Q: What does r2SCAN+rVV10 give for Mo$_2$O$_2$I$_7$Cl (P1)?
A: The calculated electronic band gap is 0.00 eV.

Task: estimate the r2SCAN+SOC result for the (001) surface of WRu12 (Im-3) (10.7 Å film).
Answer: calculated electronic band gap 0.00 eV

Task: estimate the DFT-HSE06 result for the (110) surface of MnFeS3 (P21/m) (11.2 Å film).
Answer: calculated electronic band gap 0.00 eV

Task: estimate the optB88-vdW result for the V$_3$B$_3$C(001) surface (Cmcm) (7.4 Å film).
Answer: calculated electronic band gap 0.00 eV